With MACE-MPA-0 (machine-learned potential), we obtain for IrMoZrHf (space group P4mm) a formation enthalpy of -0.5 eV atom⁻¹.